First-principles data

| Crystal | Symmetry | System | Theory | Remark | Result |
|---|---|---|---|---|---|
| W6SnPb | Pm-3 | - | MACE-MPA-0 (machine-learned potential) | - | polycrystalline shear modulus in the Voigt-Reuss-Hill approximation 69.30 GPa; Young's modulus E in the Hill approximation 192.5 GPa; single-crystal elastic constant C11 469.2 GPa; single-crystal elastic constant C12 199.7 GPa; single-crystal elastic constant C44 42.89 GPa; isotropic Poisson ratio (VRH) 0.389 |
| La2VNiO6 | R-3 | - | HSE06 | not the ground state | calculated band gap 2.76 eV |
| C4H11NO2 | P2_1/c | 1.5 GPa | rVV10 | - | lowest zone-center optical phonon frequency (negative if imaginary) 70.48 cm^-1 |
| ScSiSe3 | P-31m | - | HSE06+D3 | - | mass density 4.135 g/cm^3; nearest-neighbor distance averaged over all atoms 2.363 Å; a-axis lattice constant 6.468 Å; lattice constant c 6.873 Å; average Se-site bond length (first coordination sphere) 2.279 Å |